First-principles data

formula, symmetry, case, functional, remark, result
cubic pyrochlore Cd₂Re₂O₇, -, -, DFT-r2SCAN, doubtful: it includes the strain energy of another functional's geometry, enthalpy of formation -1.50 eV atom⁻¹
Co₃PtSi₄, "R3, No. 146", -, DFT-r2SCAN, -, DOS within ~0.2 eV of EF 0.412 states/eV per atom
Y₂Mn₂O₇, "Fd3̄m, No. 227", -, DFT-r2SCAN, -, hole effective mass mh* harmonically averaged over directions 1.708 m_0; maximum atom-resolved spin moment 2.697 μ_B
MoVS2Te2, P3m1, -1.5% uniaxial strain along [1-100], PBE+D3(BJ), -, volume 20.2 Å³/atom